Calculated properties

Crystal	Space group	System	Functional	Remark	Result
α-quartz SiO2	P3221	As on Si's site next to P on Si's site, charge -1, spin 1/2, about C1 symmetry, nucleus: O with 1 P at 1.45 Å, 2.76 Å from the atom with the most spin	r²SCAN on HSE06 geometries	this charge is never the stable one	eQV_zz/h at the ¹⁷O nucleus -4.10 MHz; net unpaired spin inside the atomic Voronoi polyhedron 0.046 electrons
monoclinic HfO2	P21/c	Fe_i, charge +3, spin 3/2, about Ci symmetry, nucleus: O with 3 Hf at 2.07 to 2.08 Å, 3.63 Å from the atom with the most spin, mean of 2 alike	PBEsol on HSE06 geometries	the sign means little, as η is near 1	eQV_zz/h at the ¹⁷O nucleus 0.59 MHz